harmonic transition-state theory on r2SCAN+rVV10//rev-vdW-DF2 gives the elementary step CH3OH* + I* → CH3O* + HI* on Mo(111) (remark: the same calculation in rev-vdW-DF2 missed its lab check on barriers) a log10 of the forward rate constant in s⁻¹ (200 °C, per site at unit coverages) of -1.3, a log10 of the forward rate constant in s⁻¹ (300 °C, per site at unit coverages) of 1.2, a log10 of the forward rate constant in s⁻¹ (400 °C, per site at unit coverages) of 3.0 and a log10 of the backward rate constant in s⁻¹ (300 °C, per site at unit coverages) of 12.5.

harmonic transition-state theory on optB88-vdW//rev-vdW-DF2 gives cyclo[CCH(O)CH2CH2CHCHCH2CH2]* + O* → cyclo[CCH(O)CH2CH2CCHCH2CH2]* + OH* on Ir(100) (remark: the same calculation in rev-vdW-DF2 missed its lab check on barriers) a log10 of the forward rate constant in s⁻¹ (200 °C, per site at unit coverages) of -0.2, a log10 of the forward rate constant in s⁻¹ (300 °C, per site at unit coverages) of 2.2, a log10 of the forward rate constant in s⁻¹ (400 °C, per site at unit coverages) of 3.8 and a log10 of the backward rate constant in s⁻¹ (300 °C, per site at unit coverages) of -2.8.

harmonic transition-state theory on r2SCAN+rVV10//rev-vdW-DF2 gives the reaction Rh(Cp)* + O* → Rh* + cyclo[CH(O)CHCHCHCH]* on Rh(211) (remark: the same calculation in rev-vdW-DF2 missed its lab check on barriers; an adsorbate's ring lies on the surface, and has nearly left its metal; the saddle is only one stage's, and another may be higher; a much lower path may exist; DFT didn't follow the whole path; the slab's lower magnetic state isn't used) a log10 of the forward rate constant in s⁻¹ (200 °C, per site at unit coverages) of -12.0, a log10 of the forward rate constant in s⁻¹ (300 °C, per site at unit coverages) of -7.6 and a log10 of the forward rate constant in s⁻¹ (400 °C, per site at unit coverages) of -4.5.

harmonic transition-state theory on r2SCAN+rVV10//rev-vdW-DF2 predicts that HCHO* → HCO* + H* on Ru(0001) precovered with 2.9 tmm nm⁻² (1.02 nm² cell, tmm: trimethylenemethane) (remark: the same calculation in rev-vdW-DF2 missed its lab check on clean surfaces' barriers) has a log10 of the forward rate constant in s⁻¹ (200 °C) of 11.8, a log10 of the forward rate constant in s⁻¹ (300 °C) of 12.0 and a log10 of the forward rate constant in s⁻¹ (400 °C) of 12.2.

harmonic transition-state theory on rev-vdW-DF2 gives the reaction Ni(EtCp)2* → Ni(EtCp)* + (EtCp)* on Ni/Si-terminated NiSi(111) precovered with 1.3 (EtCp) per nm² (1.54 nm² cell) (remark: this method missed its lab check on clean surfaces' barriers; DFT didn't follow the whole path) a log10 of the forward rate constant in s⁻¹ (200 °C) of -1.1, a log10 of the forward rate constant in s⁻¹ (300 °C) of 1.3, a log10 of the forward rate constant in s⁻¹ (400 °C) of 3.1 and a log10 of the backward rate constant in s⁻¹ (300 °C, per site at unit coverages) of -19.1.

harmonic transition-state theory on rev-vdW-DF2 predicts that the reaction Ti(N(CH3)2)3(Cp)* → Ti(cyclo[CCHCHCHCH])(N(CH3)2)3* + H* on Si-terminated C54-TiSi2(111) precovered with 8.8 Si per nm² (1.82 nm² cell) (remark: this method missed its lab check on clean surfaces' barriers; the search may have missed a lower arrangement of the layer; the barrier may be too low, as DFT didn't follow the whole path; may be too fast, as any rise to the separated fragments isn't counted) has a log10 of the forward rate constant in s⁻¹ (200 °C) of 2.8, a log10 of the forward rate constant in s⁻¹ (300 °C) of 4.5, a log10 of the forward rate constant in s⁻¹ (400 °C) of 5.8 and a log10 of the reaction probability per collision from the gas (300 °C) of -3.9.